Calculated properties

Within DFT-r2SCAN, NbTi (P4/nmm) is found to have a net magnetic moment μ of 0.00 μB/atom.

Ca2Mg (Cmcm) was studied in DFT-r2SCAN, where its net magnetic moment μ equals 0.05 μB/atom.

Within r²SCAN+rVV10, As2Au2BaEu (P-3m1) is found to have a net magnetic moment μ of 1.16 μB/atom.

Within r²SCAN+U, NiO9P2TiZn (Pnma) is found to have a net magnetic moment μ of 0.14 μB/atom.